formula	space group	case	functional	remark	result
rhombohedral Sc6TeO12	R-3	point defect Pb_Sc, 1 out of 12	DFT-PBEsol	doubtful: the cell isn't fully relaxed	energy of substitution 7.89 eV
(11-20) rhombohedral ordered Mg0.2Zn0.8S0.6Te0.4 surface	R3m	4.0-Å-thick slab	DFT-PBEsol	-	conduction band minimum below the vacuum level 3.11 eV
hexagonal Y3CBi	P63/mmc	-	DFT-HSE06	-	calculated band-gap energy 0.00 eV
lacunar spinel Nb4GaS8	-	point defect V_Nb^{0}, supercell size: 26 atoms	DFT-PBEsol	-	average DOS within approximately ±0.4 eV of the Fermi level 0.473 states/eV per atom